| Compound | System | Method | Remark | Result |
|---|---|---|---|---|
| isolated neutral Ga–Re atom pair | lowest electronic state found, classical scattering, repulsive part of the potential, vs. center-of-mass energy | scalar-relativistic CCSD(T) | not checked against measurements; less sure, as one determinant describes the pair poorly | momentum-transfer cross section at 100 eV 4.57 Å² |
| isolated neutral Sb–Tl atom pair | lowest electronic state found, classical scattering, repulsive part of the potential, vs. center-of-mass energy | scalar-relativistic ωB97M-V | not checked against measurements | momentum-transfer cross section at 100 eV 5.88 Å²; momentum-transfer cross section at 300 eV 3.92 Å²; momentum-transfer cross section at 1000 eV 2.30 Å²; momentum-transfer cross section at 3000 eV 1.28 Å² |
| an isolated pair of neutral Li and Be atoms | lowest electronic state found, classical scattering by the repulsive part of the potential, by centre-of-mass energy | scalar-relativistic PBE0 | not checked against measurements | momentum-transfer cross section at 100 eV 0.688 Å²; momentum-transfer cross section at 300 eV 0.269 Å²; momentum-transfer cross section at 1000 eV 0.0690 Å² |
| an isolated pair of neutral Ne and Ca atoms | lowest electronic state found, classical scattering by the repulsive part of the potential, by centre-of-mass energy | scalar-relativistic CCSD(T) | not checked against measurements | momentum-transfer cross section at 100 eV 2.63 Å²; momentum-transfer cross section at 300 eV 1.39 Å²; momentum-transfer cross section at 1000 eV 0.653 Å²; momentum-transfer cross section at 3000 eV 0.265 Å² |
| isolated neutral C–Zn atom pair | lowest electronic state found, classical scattering, repulsive part of the potential, vs. center-of-mass energy | scalar-relativistic MP2 | not checked against measurements | momentum-transfer cross section at 100 eV 2.03 Å²; momentum-transfer cross section at 300 eV 1.12 Å²; momentum-transfer cross section at 1000 eV 0.534 Å²; momentum-transfer cross section at 3000 eV 0.220 Å² |
| isolated neutral Ti–Pt atom pair | lowest electronic state found, classical scattering, repulsive part of the potential, vs. center-of-mass energy | scalar-relativistic ωB97M-V | not checked against measurements | momentum-transfer cross section at 100 eV 4.12 Å²; momentum-transfer cross section at 300 eV 2.69 Å²; momentum-transfer cross section at 1000 eV 1.55 Å²; momentum-transfer cross section at 3000 eV 0.834 Å² |
| isolated neutral P–Sb atom pair | lowest electronic state found, classical scattering, repulsive part of the potential, vs. center-of-mass energy | scalar-relativistic PBE0 | not checked against measurements; the basis may hold a barely bound electron too tightly | momentum-transfer cross section at 3000 eV 0.615 Å² |
| isolated neutral O–In atom pair | lowest electronic state found, classical scattering, repulsive part of the potential, vs. center-of-mass energy | scalar-relativistic ωB97M-V | not checked against measurements | momentum-transfer cross section at 100 eV 2.99 Å²; momentum-transfer cross section at 300 eV 1.75 Å²; momentum-transfer cross section at 1000 eV 0.874 Å²; momentum-transfer cross section at 3000 eV 0.398 Å² |
| isolated neutral Ru–I atom pair | lowest electronic state found, classical scattering, repulsive part of the potential, vs. center-of-mass energy | scalar-relativistic MP2 | not checked against measurements | momentum-transfer cross section at 100 eV 5.39 Å²; momentum-transfer cross section at 300 eV 3.52 Å²; momentum-transfer cross section at 1000 eV 1.96 Å²; momentum-transfer cross section at 3000 eV 1.07 Å² |
| isolated neutral Co–Kr atom pair | lowest electronic state found, classical scattering, repulsive part of the potential, vs. center-of-mass energy | scalar-relativistic ωB97M-V | not checked against measurements | momentum-transfer cross section at 100 eV 3.77 Å²; momentum-transfer cross section at 300 eV 2.36 Å²; momentum-transfer cross section at 1000 eV 1.31 Å²; momentum-transfer cross section at 3000 eV 0.663 Å² |
| free pair of neutral scandium atoms | lowest electronic state found, classical scattering, repulsive part of the potential, vs. center-of-mass energy | scalar-relativistic PBE0 | not checked against measurements | momentum-transfer cross section at 100 eV 3.33 Å²; momentum-transfer cross section at 300 eV 1.93 Å²; momentum-transfer cross section at 1000 eV 0.964 Å²; momentum-transfer cross section at 3000 eV 0.444 Å² |
| an isolated pair of neutral Si and W atoms | lowest electronic state found, classical scattering by the repulsive part of the potential, by centre-of-mass energy | scalar-relativistic CCSD(T) | not checked against measurements; a point of its curve is missing; less sure, as one determinant describes the pair poorly | momentum-transfer cross section at 100 eV 3.94 Å²; momentum-transfer cross section at 300 eV 2.42 Å² |
| an isolated pair of neutral O and Ba atoms | lowest electronic state found, classical scattering by the repulsive part of the potential, by centre-of-mass energy | scalar-relativistic r2SCAN | not checked against measurements | momentum-transfer cross section at 100 eV 3.09 Å²; momentum-transfer cross section at 300 eV 1.92 Å²; momentum-transfer cross section at 1000 eV 0.936 Å²; momentum-transfer cross section at 3000 eV 0.430 Å² |
| isolated neutral Mg–Mo atom pair | lowest electronic state found, classical scattering, repulsive part of the potential, vs. center-of-mass energy | scalar-relativistic ωB97M-V | not checked against measurements | momentum-transfer cross section at 100 eV 3.67 Å²; momentum-transfer cross section at 300 eV 2.08 Å²; momentum-transfer cross section at 1000 eV 1.00 Å²; momentum-transfer cross section at 3000 eV 0.474 Å² |
| isolated neutral As–Sb atom pair | lowest electronic state found, classical scattering, repulsive part of the potential, vs. center-of-mass energy | scalar-relativistic MP2 | not checked against measurements | momentum-transfer cross section at 100 eV 4.73 Å²; momentum-transfer cross section at 300 eV 3.02 Å² |
| isolated neutral H–Bi atom pair | lowest electronic state found, classical scattering, repulsive part of the potential, vs. center-of-mass energy | scalar-relativistic MP2 | not checked against measurements | momentum-transfer cross section at 100 eV 1.33 Å²; momentum-transfer cross section at 300 eV 0.648 Å²; momentum-transfer cross section at 1000 eV 0.250 Å²; momentum-transfer cross section at 3000 eV 0.0907 Å² |
| isolated neutral Ti–Ni atom pair | lowest electronic state found, classical scattering, repulsive part of the potential, vs. center-of-mass energy | scalar-relativistic PBE0 | not checked against measurements | momentum-transfer cross section at 100 eV 2.98 Å²; momentum-transfer cross section at 300 eV 1.84 Å²; momentum-transfer cross section at 1000 eV 1.01 Å²; momentum-transfer cross section at 3000 eV 0.519 Å² |
| isolated neutral Ni–Hg atom pair | lowest electronic state found, classical scattering, repulsive part of the potential, vs. center-of-mass energy | scalar-relativistic ωB97M-V | not checked against measurements | momentum-transfer cross section at 100 eV 4.63 Å²; momentum-transfer cross section at 300 eV 2.94 Å²; momentum-transfer cross section at 1000 eV 1.65 Å²; momentum-transfer cross section at 3000 eV 0.926 Å² |
| isolated neutral Sc–Rh atom pair | lowest electronic state found, classical scattering, repulsive part of the potential, vs. center-of-mass energy | scalar-relativistic PBE0 | not checked against measurements | momentum-transfer cross section at 100 eV 3.65 Å²; momentum-transfer cross section at 300 eV 2.37 Å²; momentum-transfer cross section at 1000 eV 1.34 Å²; momentum-transfer cross section at 3000 eV 0.679 Å² |
| isolated neutral Mo–Pt atom pair | lowest electronic state found, classical scattering, repulsive part of the potential, vs. center-of-mass energy | scalar-relativistic ωB97M-V | not checked against measurements | momentum-transfer cross section at 100 eV 4.95 Å²; momentum-transfer cross section at 300 eV 3.34 Å²; momentum-transfer cross section at 1000 eV 1.99 Å²; momentum-transfer cross section at 3000 eV 1.12 Å² |
| isolated neutral He–Cs atom pair | lowest electronic state found, classical scattering, repulsive part of the potential, vs. center-of-mass energy | scalar-relativistic ωB97M-V | not checked against measurements | momentum-transfer cross section at 100 eV 2.07 Å²; momentum-transfer cross section at 300 eV 1.01 Å²; momentum-transfer cross section at 1000 eV 0.392 Å²; momentum-transfer cross section at 3000 eV 0.146 Å² |
| isolated neutral Co–In atom pair | lowest electronic state found, classical scattering, repulsive part of the potential, vs. center-of-mass energy | scalar-relativistic CCSD(T) | not checked against measurements; less sure, as one determinant describes the pair poorly | momentum-transfer cross section at 100 eV 4.38 Å²; momentum-transfer cross section at 300 eV 2.72 Å² |
| isolated neutral Fe–Tl atom pair | lowest electronic state found, classical scattering, repulsive part of the potential, vs. center-of-mass energy | scalar-relativistic r2SCAN | not checked against measurements | momentum-transfer cross section at 100 eV 4.74 Å²; momentum-transfer cross section at 300 eV 2.96 Å²; momentum-transfer cross section at 1000 eV 1.64 Å²; momentum-transfer cross section at 3000 eV 0.910 Å² |
| isolated neutral V–Y atom pair | lowest electronic state found, classical scattering, repulsive part of the potential, vs. center-of-mass energy | scalar-relativistic r2SCAN | not checked against measurements | momentum-transfer cross section at 100 eV 3.87 Å²; momentum-transfer cross section at 300 eV 2.43 Å²; momentum-transfer cross section at 1000 eV 1.31 Å²; momentum-transfer cross section at 3000 eV 0.649 Å² |